compound	case	theory	remark	I-H bond length in the transition state (breaking bond) [angstrom]	abs(ν_imag) at the TS, rigid slab [1/cm]	net Bader charge of the adsorbate at the transition state [e]	ZPE correction to the forward barrier [eV]
reaction HI* → H* + I* on Rh(111) precovered with 1.9 (Cp) per nm²	1.57 nm² cell	rev-vdW-DF2	the saddle is mainly another motion than the bond's breaking	1.67	118	0.12	-0.01
reaction HI* → H* + I* on Ir(111) precovered with 1.9 (MeCp) per nm²	1.61 nm² cell	rev-vdW-DF2	the saddle is mainly another motion than the bond's breaking	1.68	391	0.15	-0.02